First-principles data

V3RuRh4 [Amm2]
functional: DFT (r2SCAN)
mean atoms-in-molecules (AIM) basin volume for V: 9.6 Å^3
mean atoms-in-molecules (AIM) basin volume for Ru: 14.6 Å^3
mean atoms-in-molecules (AIM) basin volume for Rh: 16.1 Å^3